Calculated properties

When one triplet O2 molecule in non-crystalline SiO₂ is calculated with transition-state theory on PBE0-D3(BJ) on r2SCAN+rVV10 geometries (remark: not checked against measurements; a learned potential made the glass; the search can miss sites where the gas takes an electron or reacts; uncertain by an order of magnitude or more), the lg P at 25 °C (permeability P in mol/(m·s·Pa), dilute permeant, median over 5 cells) is -27.4, the lg P at 200 °C (permeability P in mol/(m·s·Pa), dilute permeant, median over 5 cells) is -22.9, the lg P at 400 °C (permeability P in mol/(m·s·Pa), dilute permeant, median over 5 cells) is -20.6 and the lg P at 900 °C (permeability P in mol/(m·s·Pa), dilute permeant, median over 5 cells) is -18.1. When one HF molecule in a-SiOCN containing 11 at.% H (Si₄₀O₄₀N₁₈C₁₀H₁₄ cell) is calculated with transition-state theory on r2SCAN on r2SCAN+rVV10 geometries (remark: not checked against measurements; the glass is a bond-switching model; for the intact gas, which may also react with the glass; uncertain by an order of magnitude or more; a real film may be far more permeable; in some cells one of the path's saddles is unconfirmed, so the barrier may be too low, or the gas only turns or shifts at the saddle), the lg P at 200 °C (permeability P in mol/(m·s·Pa), dilute permeant, median over 5 cells) is -13.3 and the lg P at 400 °C (permeability P in mol/(m·s·Pa), dilute permeant, median over 5 cells) is -13.3. When one NH3 molecule in amorphous Si4O5N2 is calculated with transition-state theory on r2SCAN on r2SCAN+rVV10 geometries (remark: not checked against measurements; a learned potential made the glass; uncertain by an order of magnitude or more; a real film may be far more permeable; in some cells a lower path may be missing, or one of the path's saddles is unconfirmed, so the barrier may be too low), the lg P at 200 °C (permeability P in mol/(m·s·Pa), dilute permeant, median over 5 cells) is -29.9, the lg P at 400 °C (permeability P in mol/(m·s·Pa), dilute permeant, median over 5 cells) is -25.7 and the lg P at 900 °C (permeability P in mol/(m·s·Pa), dilute permeant, median over 5 cells) is -21.3. We ran transition-state theory on r2SCAN+rVV10 on one HF molecule in P2O5-SiO2 glass with an atomic ratio Si:P of 8:1 (model composition Si₃₂P₄O₇₄) (in the ring of 7 Si and 7 O forming one cell's limiting constriction, whose centre lies 2.52 Å from the nearest atom of the undistorted network, shortest contact 1.80 Å for H···O) (remark: not checked against measurements; the glass is a bond-switching model; may hold only below about 10^-1 Pa; uncertain by an order of magnitude or more; a real film may be far more permeable) and found that its log_10 of the 25 °C dilute-gas permeability through that cell, expressed in mol s⁻¹ m⁻¹ Pa⁻¹ is -10.9. We ran transition-state theory on r2SCAN+rVV10 on one CO2 molecule in porous organosilicate glass (SiCOH) with a CH3:Si ratio of 2:3 (Si₂₇C₁₈O₄₅H₅₄ model) (at the limiting aperture of a single model cell, centered 2.39 Å from the closest atom of the undeformed glass, with a nearest contact of 2.54 Å from diffusant O to network H) (remark: not checked against measurements; the glass is a bond-switching model; the gas only turns or shifts at the saddle; a lower path may be missing; the top is approximate, as no saddle converged; uncertain by an order of magnitude or more; a real film may be far more permeable) and found that its log_10 of the 200 °C dilute-gas permeability through that cell, expressed in mol s⁻¹ m⁻¹ Pa⁻¹ is -12.3 and its log_10 of the 400 °C dilute-gas permeability through that cell, expressed in mol s⁻¹ m⁻¹ Pa⁻¹ is -12.6. When one NH3 molecule in amorphous SiO₂ with one OH group per six Si atoms (Si₃₆O₇₅H₆ model) is calculated with transition-state theory on r2SCAN on r2SCAN+rVV10 geometries (remark: not checked against measurements; the glass is a bond-switching model; uncertain by an order of magnitude or more; a real film may be far more permeable; in some cells what the saddle joins is unconfirmed, or the barrier is only a lower bound for its path, or a lower path may be missing, or one of the path's saddles is unconfirmed, so the barrier may be too low), the lg P at 200 °C (permeability P in mol/(m·s·Pa), dilute permeant, median over 5 cells) is -22.7 and the lg P at 400 °C (permeability P in mol/(m·s·Pa), dilute permeant, median over 5 cells) is -20.6. We ran transition-state theory on r2SCAN+rVV10 on one HCl molecule in F-doped silicon oxide (SiOF) with 7 at.% F (amorphous Si₃₆F₈O₆₈ model) (in the ring of 7 Si and 7 O forming one cell's limiting constriction, whose centre lies 2.02 Å from the nearest atom of the undistorted network, shortest contact 1.80 Å for H···O) (remark: not checked against measurements; the glass is a bond-switching model; may hold only below about 10^5 Pa; uncertain by an order of magnitude or more; a real film may be far more permeable) and found that its log_10 of the 25 °C dilute-gas permeability through that cell, expressed in mol s⁻¹ m⁻¹ Pa⁻¹ is -30.4. We ran transition-state theory on PBE0-D3(BJ) on r2SCAN+rVV10 geometries on one HF molecule in hydrogenated amorphous carbon with 36 atomic percent hydrogen (simulated as C₉₆H₅₄) (remark: not checked against measurements; the glass is a bond-switching model; uncertain by an order of magnitude or more; a real film may be far more permeable) and found that its lg P at 200 °C (permeability P in mol/(m·s·Pa), dilute permeant, median over 5 cells) is -23.2 and its lg P at 400 °C (permeability P in mol/(m·s·Pa), dilute permeant, median over 5 cells) is -20.6.